{"compound": "4H-zinc sulfide", "system": "(0001) in-plane biaxial strain of +1.6%, no out-of-plane cell relaxation", "method": "Stillinger-Weber (force field)", "E(ε) − E(0) [meV/atom]": 4.909, "average in-plane stress (tensile positive) [GPa]": 2.395}
{"compound": "In4Al2As3Sb3", "space_group": "P3m1, #156", "system": "ε_[11-20] = -1.6%, uniaxial", "method": "PET-OMat-S (machine-learned potential)", "E(ε) − E(0) [meV/atom]": 1.676, "σ (uniaxial, tension positive) [GPa]": -1.067}
{"compound": "Ge3Si5", "space_group": "Pmm2, #25", "system": "biaxial ε∥ = +4.5%, (001) plane", "method": "Tersoff (force field)", "E(ε) − E(0) [meV/atom]": 36.65, "average in-plane stress (tensile positive) [GPa]": 5.930}
{"compound": "BiSbSeTe2", "space_group": "P2_1/m, #11", "system": "+2.4% strain along [100], no Poisson relaxation", "method": "PBE+D3(BJ)", "E(ε) − E(0) [meV/atom]": 4.202, "σ (uniaxial, tension positive) [GPa]": 1.794}
{"compound": "tetragonal zirconia", "system": "shear strain of +1.12% between the [110] and [001] directions", "method": "PBE", "E(ε) − E(0) [meV/atom]": 0.062, "shear stress τ [GPa]": 0.155}
{"compound": "vanadium pentoxide", "system": "sheet, ε_biax = -0.75% in plane", "method": "revPBE", "E(ε) − E(0) [meV/atom]": 0.722, "mean in-plane 2D stress (positive = tensile) [N/m]": -0.984}
{"compound": "NaAgSc2Te2Se2", "space_group": "P4/mmm", "system": "+5.4% shear strain between [110] and [001]", "method": "PET-OMat-S (machine-learned potential)", "E(ε) − E(0) [meV/atom]": 3.899, "shear stress τ [GPa]": 0.953}
{"compound": "rutile germanium dioxide", "system": "biaxial ε∥ = -3%, (001) plane", "method": "SevenNet-0 (machine-learned potential)", "E(ε) − E(0) [meV/atom]": 17.26, "average in-plane stress (tensile positive) [GPa]": -9.914}